rev-vdW-DF2 predicts that MnSnN2 (manganese tin nitride) (P3m1) (-1.5% biaxial strain in the (0001) plane) has a computed band gap of 0.0 eV. rVV10 predicts that a sheet of BiSbSeTe2 (+2% biaxial strain in its plane) has an electron effective mass of 0.09 electron masses.